DFT (PBEsol) run on LaYTa2O8 (#3), (001) in-plane biaxial strain of +1.2% finished: min. optical phonon freq. at Γ (imag. as negative) = 95.83 cm⁻¹, average electronic part of the relative permittivity = 4.708, mean long-wavelength refractive index = 2.170
SevenNet-l3i5 (machine-learned potential) run on Nb5Al (#65) finished: min. optical phonon freq. at Γ (imag. as negative) = 70.39 cm⁻¹
DFT (PBEsol) run on fluorite-type PtAl2 (Fm-3m), +3.38% shear strain between [001] and [110] finished: min. optical phonon freq. at Γ (imag. as negative) = 232.4 cm⁻¹
HSEsol run on Rh2In2Sn (P-3m1), +1.5% biaxial strain in the (0001) plane finished: min. optical phonon freq. at Γ (imag. as negative) = 108.6 cm⁻¹
DFT (r2SCAN) run on MgCd3O4 (Pmmm) finished: min. optical phonon freq. at Γ (imag. as negative) = 13.72 cm⁻¹
DFT (PBEsol) run on Ba2TaSnO6 (#123) finished: min. optical phonon freq. at Γ (imag. as negative) = -36.31 cm⁻¹
DFT (r2SCAN) run on SrMg2H6 (#162), (11-20) in-plane biaxial strain of -1.5% finished: min. optical phonon freq. at Γ (imag. as negative) = 91.30 cm⁻¹
PET-MAD-S 1.6 (machine-learned potential) run on Ga5P2As2Sb (#160) finished: min. optical phonon freq. at Γ (imag. as negative) = 43.59 cm⁻¹, directionally averaged lattice thermal conductivity κ_L at room temperature = 20.86 W/m-K, basal-plane (⊥ c) lattice thermal conductivity at room temperature = 24.34 W/m-K, lattice thermal conductivity parallel to c (300 K) = 13.90 W/m-K, Tr(κ_L)/3 at room temperature with zero isotopic mass variance = 21.33 W/m-K
DFT (PBEsol) run on CaIn2O4 (Cmcm), +1.5% biaxial strain in the (100) plane finished: min. optical phonon freq. at Γ (imag. as negative) = 49.68 cm⁻¹
PET-OMat-S (machine-learned potential) run on Pd5Hg (#65) finished: min. optical phonon freq. at Γ (imag. as negative) = 93.54 cm⁻¹
hybrid DFT (HSE06) run on BaLaCuS4 (#107) finished: min. optical phonon freq. at Γ (imag. as negative) = 66.96 cm⁻¹
DFT (PBEsol) run on AuAg4 (#87), at 2.5 GPa finished: min. optical phonon freq. at Γ (imag. as negative) = 97.56 cm⁻¹